DFT results

Crystal  Space group  System  Theory  Remark  Calculated energy gap [eV]
tetragonal VRhPtZn  I-4m2  -  DFT (r2SCAN)  -  0.00
cubic Cs3TeO4Cl  P-43m  -  DD-r2SCANH  -  7.23
hexagonal LiCdAs  P63mc  -  hybrid DFT (HSE06)  -  0.44
Cs2HfCl4Br2  C2/m  -  DFT (LDA)  -  3.53
fluorite-type PtIn2  -  under biaxial strain of +2.4% in the (111) plane  hybrid DFT (HSE06)  -  0.00
cubic TaMn4Pt  F-43m  -  r2SCAN+rVV10  -  0.00
orthorhombic Y4AsBiSb2  Cmmm  under biaxial strain of -2.4% in the (001) plane  DFT (PBEsol)  -  0.00
tetragonal InGa2P3  I-4m2  under biaxial strain of -1.2% in the (001) plane  hybrid DFT (HSE06)  -  2.11
cubic gallium antimonate  F-43m  -  DFT (PBEsol)  -  1.91
orthorhombic ordered SnSe0.5Te0.5  Pmmn  keeping the Pb2SeTe lattice  DFT (r2SCAN)  -  0.00
TeSe2  P41212  -  HISS+SOC  -  1.27
Y6WO12  R-3  +1.5% biaxial strain in the (11-20) plane  HISS+SOC  -  5.18
tetragonal Rb2AsOF5  I4mm  under biaxial strain of -1% in the (110) plane  hybrid DFT (HSE06)  -  5.46
MgAs2  I4122  -  DSH  -  1.54
tetragonal LaAuZn3  I4mm  -  hybrid DFT (HSE06)  doubtful: it relaxed to a cell whose proportions differ from the given one's by over 8%  0.00
orthorhombic ordered Mg0.4Cd0.4Hg0.2Te  Imm2  under biaxial strain of +0.8% in the (100) plane  PBEsol+D3  -  0.86
SnSi2  Imma  at 0.5 GPa  DFT (r2SCAN)  -  0.00
rhombohedral Al4N3As  R-3m  -  DFT (r2SCAN)  -  0.00
tetragonal AuAlSe2  I-42d  -  hybrid DFT (HSE06)  -  1.16
Ti3Fe2Ga  P4/mmm  -  hybrid DFT (HSE06)  -  0.00
monoclinic GaIBr  C2/m  -  HSE06+D3(BJ)  -  2.90
rhombohedral Ir3Au  R-3m  under biaxial strain of +2% in the (0001) plane  TASK  -  0.00
cubic Hf3Si  Pm-3m  keeping the Ti3Si lattice  DFT (LDA)  -  0.00
monoclinic ordered Hf0.5Ti0.5Se3  Pm  keeping the HfTiS6 lattice  HSE06+D3(BJ)  -  0.00